Simulation summary

tetragonal sodium indium tin telluride NaInSnTe4 (space group I-4, tetragonal) by PBEsol => energy of formation -0.31 eV per atom
Cd5Te4Cl2 (space group P42/nmc) by r2SCAN+rVV10 => energy of formation -0.74 eV per atom
cubic ytterbium magnesium rhodium antimonide Yb4MgRh6Sb6 (space group Im-3m, cubic) by r2SCAN => energy of formation -0.87 eV per atom
BaPt2Cd2 (space group I4/mmm) by r2SCAN => energy of formation -0.65 eV per atom